| compound | space group | system | theory | remark | electron effective mass [m_0] |
|---|---|---|---|---|---|
| BTe | Fmm2, orthorhombic | - | rev-vdW-DF2 | doubtful | 0.30 |
| Se2S | P21 | at 2 GPa | HSE06+D3 | - | 0.38 |
| C4H12F4O2Se2Sn2 | P-1, triclinic | +2.4% uniaxial deformation along [100], cell otherwise fixed | PBEsol+D3(BJ) | doubtful: the cell may not be fully relaxed | 1.44 |
| Ba3CaO4 | Cmmm | - | MGGAC | - | 0.53 |